DFT results

With r²SCAN, we obtain for YbCu2 (P63/mmc) (remark: doubtful: the average over energy may be far from the value at the Fermi level itself, and can even change the other way) a density of states within about 0.4 eV of the Fermi energy of 2.757 states/eV per atom.
With LDA, we obtain for Nb2MoGa2 (P4/mbm) a density of states within about 0.4 eV of the Fermi energy of 0.461 states/eV per atom.
With BLYP, we obtain for the Be_Sn defect in trigonal IrSn (No. 164) (substituted fraction x = 1/18) a density of states within about 0.4 eV of the Fermi energy of 0.401 states/eV per atom.
With r2SCAN+SOC, we obtain for the Zr_Ta defect (11-fold site) in triclinic Ta5Cu4Ge4 (No. 2) (substituted fraction x = 1/10) a density of states within about 0.4 eV of the Fermi energy of 0.294 states/eV per atom.
Calculations on SnHfNb2S8 (P2/m) with LDA yield a density of states within about 0.4 eV of the Fermi energy of 0.430 states/eV per atom.
Calculations on the Zr_Hf defect in rhombohedral Sc3HfPd4 (No. 166) (substituted fraction x = 1/4) with PBEsol yield a density of states within about 0.4 eV of the Fermi energy of 0.787 states/eV per atom.
Calculations on a neutral Hf-on-Sb antisite in Hf2CSb (P63/mmc) (32-atom cell) with r²SCAN yield a density of states within about 0.4 eV of the Fermi energy of 0.503 states/eV per atom.
Calculations on the Hf_Ta defect (site 2 of 2) in orthorhombic ordered Zr0.5Ti0.5TaSi4 (No. 25) (substituted fraction x = 1/8) with HSE06 yield a density of states within about 0.4 eV of the Fermi energy of 0.317 states/eV per atom.
With HSE06, we obtain for the Al_V defect in L10 VIr (No. 123) (substituted fraction x = 1/16) a density of states within about 0.4 eV of the Fermi energy of 0.686 states/eV per atom.
Calculations on SrPtAl6 (P4/mmm) with PBEsol (remark: doubtful) yield a density of states within about 0.4 eV of the Fermi energy of 0.279 states/eV per atom.
With vdW-DF2, we obtain for orthorhombic TaW3S2Se6 (No. 25) a density of states within about 0.4 eV of the Fermi energy of 0.333 states/eV per atom.
With LDA, we obtain for monoclinic TaMoRuCo2Rh3 (No. 6) a density of states within about 0.4 eV of the Fermi energy of 0.850 states/eV per atom.